Computed values

low-density a-InGaZnO4 (ρ = 5.53 g/cm³), O atom (bonded to 1 In, 1 Ga and 2 Zn at 1.91 to 2.09 Å), non-defective cell, melt-quench realization 4
functional: r²SCAN with semicore states
remark: such values missed their lab check; a learned potential made the glass
electric quadrupole coupling constant C_Q of the O-17 nucleus: 2.37 MHz

amorphous In-Ga-Zn-O (In:Ga:Zn = 3:2:1), O atom (bonded to 3 In; 3.19 Å from the defect) at an O vacancy (charge 0; the missing O was bonded to 2 In, 1 Ga and 1 Zn; nearest metals Zn at 1.7 Å, Ga at 1.7 Å, In at 2.6 Å, In at 3.0 Å and In at 3.7 Å)
functional: HSE06 on r²SCAN geometries
remark: such values missed their lab check; a learned potential made the glass
electric quadrupole coupling constant C_Q of the O-17 nucleus: 5.58 MHz